{"compound": "CsCuTiSeS2", "space_group": "P21", "method": "r2SCAN+rVV10", "Wulff shape flatness": 1.19, "fractional area of the dominant set of symmetry-equivalent faces on the Wulff polyhedron [%]": 30, "mean surface energy of the equilibrium morphology [J/m2]": 0.29, "formation energy of a 5-nanometer particle [eV atom⁻¹]": -1.199}
{"compound": "In2W3O12", "space_group": "P213", "method": "r2SCAN", "remark": "with most of the surface rearranged", "Wulff shape flatness": 1, "elongation of the equilibrium morphology": 1}